First-principles data

crystal & case & theory & remark & mean cation Bader charge in cation layer 1 (counted from the surface, mean of both faces) [e] & mean cation Bader charge in cation layer 2 (counted from the surface, mean of both faces) [e] & mean cation Bader charge in cation layer 3 (counted from the surface, mean of both faces) [e] & mean cation Bader charge in cation layer 4 (counted from the surface, mean of both faces) [e] \\
\hline
a free-standing (-101) film of 8 cation layers cut from monoclinic (P21/c) HfO2 & with 1 × (O replaced by 2 Cl) on each face per 35 Å² cell & r²SCAN+rVV10 & not checked against measurements & 2.58 & 2.65 & 2.65 & 2.65 \\